Cu2InGaO4 (P-6m2), -0.75% uniaxial strain along [0001] by SevenNet-l3i5+D3(BJ) (machine-learned potential) (remark: without LO-TO splitting) => highest phonon wavenumber at q = 0 (without LO–TO splitting) 722 1/cm
TcN (P6<sub>3</sub>/mmc), biaxial ε<sub>∥</sub> = +1.2%, (0001) plane by PBE => DOS within ~0.2 eV of E<sub>F</sub> 0.682 states/eV per atom, ⟨v<sub>F</sub>⟩ 5.333 10⁵ m/s, E(ε) − E(0) 2.260 meV atom⁻¹, mean in-plane stress σ<sub>∥</sub> (positive = tensile) 4.047 GPa